Calculations on solid Ru(C9H15N2Si)2(cod) (C9H15N2Si has SMILES Cc1cc[n-]c(=N[Si](C)(C)C)c1) (C2/c phase, molecular solid, 4 formula units in each primitive cell) with r2SCAN+rVV10//rev-vdW-DF2 (remark: the same calculation in rev-vdW-DF2 missed its lab check on differences between like compounds) yield a sublimation energy excluding zero-point and thermal contributions of 171.2 kJ mol⁻¹ and a sublimation enthalpy at 298 K, estimated as the static lattice energy magnitude minus 2RT of 166.2 kJ mol⁻¹.
Calculations on solid Cr(C7H5F3)(C7H5N) (C7H5F3 has SMILES FC(F)(F)c1ccccc1, C7H5N has SMILES N#Cc1ccccc1) (P21/c phase, molecular solid, 4 formula units in each primitive cell) with r2SCAN+rVV10//rev-vdW-DF2 (remark: the same calculation in rev-vdW-DF2 missed its lab check on differences between like compounds) yield a sublimation energy excluding zero-point and thermal contributions of 123.1 kJ mol⁻¹ and a sublimation enthalpy ΔH_sub at 298 K of 117.8 kJ mol⁻¹.
Calculations on solid Lu(C14H26NO2)3 (C14H26NO2 has SMILES COCCN=C(C=C([O-])C(C)(C)C)C(C)(C)C) (molecular crystal, space group P21/c, 4 formula units per primitive cell, hypothetical packing copied from the Er analogue) with r2SCAN+rVV10//rev-vdW-DF2 (remark: the same calculation in rev-vdW-DF2 missed its lab check on differences between like compounds) yield a sublimation energy excluding zero-point and thermal contributions of 194.3 kJ mol⁻¹ and a sublimation enthalpy at 298 K, estimated as the static lattice energy magnitude minus 2RT of 189.3 kJ mol⁻¹.
With rev-vdW-DF2, we obtain for the sublimation Al2(tBu)4(CH5N2)2(s) → Al2(tBu)4(CH5N2)2(g) (CH5N2 has SMILES CN[NH-]) (hypothetical molecular crystal built by substitution into the Ga analogue's structure, P21/c, 4 f.u. per primitive cell) (remark: this method missed its lab check on differences between like compounds; this functional's sublimation energies depend on the pseudopotentials) a sublimation energy excluding zero-point and thermal contributions of 145.1 kJ mol⁻¹, a sublimation enthalpy at 298 K, estimated as the static lattice energy magnitude minus 2RT of 140.2 kJ mol⁻¹, a cohesive energy of the crystal relative to unrelaxed molecules of 149.0 kJ mol⁻¹ and a ΔE_relax (isolated molecule, crystal geometry → optimized geometry) of -3.8 kJ mol⁻¹.
Calculations on the sublimation 1/2 Ti2(iPr-amd)2Cl6(s) → TiC8Cl3H17N2(g) (molecular crystal, space group P21/c, 2 formula units per primitive cell) with PBE0-D4//rev-vdW-DF2 (remark: the same calculation in rev-vdW-DF2 missed its lab check on differences between like compounds) yield a sublimation energy excluding zero-point and thermal contributions of 104.3 kJ mol⁻¹ and a sublimation enthalpy ΔH_sub at 298 K of 100.2 kJ mol⁻¹.
Calculations on solid BiNi(thd)2(hfac)3 (disordered molecular crystal modeled as ordered, space group P21/c, 4 formula units in the primitive cell) with rev-vdW-DF2 (remark: this method missed its lab check on differences between like compounds; this functional's sublimation energies depend on the pseudopotentials) yield a sublimation energy excluding zero-point and thermal contributions of 189.6 kJ mol⁻¹, a sublimation enthalpy at 298 K, estimated as the static lattice energy magnitude minus 2RT of 184.6 kJ mol⁻¹, a cohesive energy of the crystal relative to unrelaxed molecules of 205.7 kJ mol⁻¹ and a ΔE_relax (isolated molecule, crystal geometry → optimized geometry) of -16.1 kJ mol⁻¹.
Calculations on solid Tb(diglyme)(hfac)3 (molecular crystal, space group Pna21, 4 formula units per primitive cell) with PBE0-D4//rev-vdW-DF2 (remark: the same calculation in rev-vdW-DF2 missed its lab check on differences between like compounds) yield a sublimation energy excluding zero-point and thermal contributions of 124.7 kJ mol⁻¹, a sublimation enthalpy at 298 K, estimated as the static lattice energy magnitude minus 2RT of 119.7 kJ mol⁻¹ and a D4 vdW part of the vibrationless sublimation energy of 125.2 kJ mol⁻¹.
With rev-vdW-DF2, we obtain for solid Fe(C5H4Cl)2 (C5H4Cl has SMILES Clc1cc[cH-]c1) (C2/c phase, molecular solid, 2 formula units in each primitive cell) (remark: this method missed its lab check on differences between like compounds; this functional's sublimation energies depend on the pseudopotentials) a sublimation energy excluding zero-point and thermal contributions of 100.5 kJ mol⁻¹, a sublimation enthalpy ΔH_sub at 298 K of 95.0 kJ mol⁻¹, a cohesive energy of the crystal relative to unrelaxed molecules of 102.2 kJ mol⁻¹ and a ΔE_relax (isolated molecule, crystal geometry → optimized geometry) of -1.6 kJ mol⁻¹.